Formula; Symmetry; Functional; Result
Sc2AgZn2; P4/mbm; r²SCAN; "ε2^inter(3 eV) 6.0; ε2^inter(5 eV) 6.7"
Y₂Al; Pnma; r²SCAN; "stiffness matrix element C44 39.8 GPa; stiffness matrix element C55 21.8 GPa; stiffness matrix element C66 45.3 GPa"